First-principles data

α-niobium dioxide [#88], molybdenum at an interstitial site by r²SCAN (remark: this charge state isn't settled) -> closest molybdenum–oxygen distance, charge state +4 2.10 Å, closest molybdenum–oxygen distance, charge state +2 2.10 Å